crystal  symmetry  system  theory  remark  mean electron effective mass [electron masses]
K2Rb2SeSO6  P3m1  -  DFT (PBEsol)  doubtful  2.55
monoclinic C₂N₂S₂Zn  P2₁/c  -  r2SCAN+D3(BJ)  -  0.95
tetragonal CaO₆Ta₂  P4/mmm  -  r2SCAN meta-GGA  doubtful  0.44
tetragonal MnO₆Sr₂W  I4/m  -  r2SCAN meta-GGA  not the ground state; doubtful  0.84
monoclinic F₂NiS₆  C2/m  -  optB88-vdW  -  1.22
tetragonal CdNaRbS₄Sn  I4̄  -  MS0  -  0.33
trigonal Ag₂AlO₄Sc  P3̄m1  1 + 1 superlattice  r2SCAN meta-GGA  -  0.51
trigonal F₆LiPdRb  P312  -  HSE06 hybrid DFT  doubtful  6.22
Cs3RbAu2HCl  Pm  -  DFT (PBEsol)  doubtful  0.56
monoclinic CaI₄Li₂  C2/m  -  DFT (PBEsol)  -  0.73
Mg2Cd3SeTe4  R3m  -  BLYP  -  0.10
cubic H₆IrKNaRb  F4̄3m  -  r2SCAN+SOC  -  0.47
monoclinic CaKO₄RbSn  P2/m  -  r2SCAN+D3(BJ)  -  0.35
orthorhombic CaMg₂Se₃  Immm  -  r2SCAN meta-GGA  doubtful  0.46
monoclinic Mg₂O₄V  C2/m  -  HISS  doubtful  4.72
triclinic AlCu₂SSe₃Tl  P1  -  HSE06 hybrid DFT  -  0.13
trigonal AlGaSSe  P3m1  -  rev-vdW-DF2  -  0.51
orthorhombic Br₄K₂NaTl  Cmmm  -  AM05  doubtful  0.75
rhombohedral Al₄In₃Sb₇  R3m  -  r2SCAN meta-GGA  -  0.07
rhombohedral AsB₅P₃Sb  R3m  -  MS1  -  0.34
ScInO3  Pna21  -  mBEEF  -  0.39
tetragonal AgK₅O₂S  P4/mmm  -  DFT (PBEsol)  -  0.59
GaNbO4  P2/c  -  AM05  -  1.08
tetragonal AgBrCs₂  P4/mmm  -  DFT-LDA  -  0.32